Compound, Case, Functional, Remark, Quadrupole coupling C_Q of ¹¹⁵In [MHz]
"a-InGaZnO4 (low density, 5.53 g/cc)", "In atom (bonded to 6 O; to 5 O without the defect; 3.66 Å from the defect) at an O vacancy (charge +2; the missing O was bonded to 1 In, 2 Ga and 1 Zn; nearest metals In at 2.4 Å, Ga at 2.5 Å, Zn at 2.5 Å, Ga at 2.7 Å and Ga at 3.3 Å)", LAK on r²SCAN geometries, "such values missed their lab check, which had only other elements; a learned potential made the glass", -141